Compound, System, Theory, Result
"IrAl(110) slab, Al/Ir-terminated, with adsorbed atomic Cl", -, rev-vdW-DF2, shortest Cl–Ir bond length between adsorbate and surface 2.50 Å; shortest Cl–Al bond length between adsorbate and surface 2.56 Å
ClF₃ adsorbed on the clean Ir(111) surface, "coverage 0.98 per nm², reacted: split into Cl (on Ir) and 3 × F (on Ir), 3 Cl-F bonds opened", r²SCAN+rVV10, shortest bond from adsorbate Cl to surface Ir 2.45 Å; shortest bond from adsorbate F to surface Ir 1.94 Å